Simulation summary

With ωB97M-V/SMD//B3LYP-D4, we obtain for the second transition state in the aqueous cleavage of the Al-O bond of AlCl2(H2O)-OAl(OH)2(H2O) (a cluster model of Al2O3) by HCl (3 further explicit waters, etchant at 1 mol/L, its parts already together, a path on which the metal first binds the new group; at this point: Al-O breaks) a Wiberg bond index (WBI) for the Al-O bond to the departing group of 0.08, an IAO partial charge of the central Al of 1.08 e and an IAO partial charge of the leaving oxygen atom of -0.97 e.
Calculations on the third transition state in the aqueous cleavage of the Al-O bond of Al(OH)2(H2O)-OAl(OH)2(H2O) (a cluster model of Al2O3) by H2O2 (keeping its O-O bond) (3 further explicit waters, etchant at 1 mol/L, a path on which the metal first binds the new group; at this point: Al-O breaks and H transfer) with ωB97M-V/SMD//B3LYP-D4 yield a Wiberg bond index (WBI) for the Al-O bond to the departing group of 0.13, an IAO partial charge of the central Al of 1.51 e and an IAO partial charge of the leaving oxygen atom of -0.88 e.